Within PET-OMat-S (machine-learned potential), Th2N2Se (P-3m1) (+1% uniaxial strain along [1-100]) is found to have a strain energy Es of 0.863 meV per atom and a uniaxial stress σ (positive in tension) of 1.373 GPa.

rhombohedral tungsten disulphide (+2.4% uniaxial deformation along [11̄00], cell otherwise fixed) was studied in PET-OMAD-S+D3(BJ) (machine-learned potential), where its strain energy Es equals 7.304 meV per atom and its uniaxial stress σ (positive in tension) equals 5.946 GPa.